Simulation summary

Task: estimate the HSE06 ΔSCF on r²SCAN+rVV10 geometries result for a surface In atom (bonded to 3 P, and to Cl of the adsorbate; 0.3 Å below the adsorbate-free surface's top heavy atom) beside reacted SiHCl3 (split into Cl2HSi (on P) and Cl (on In)) on bare InP(110) (coverage 0.68 per nm²) (remark: its lab check passed, but had no case like this; its calibration, in a metal, may not carry over; other products may be lower).
Answer: core-level In 3d5/2 binding energy (from the vacuum level of the adsorbate-free surface, calibrated to one measured line) 449.28 eV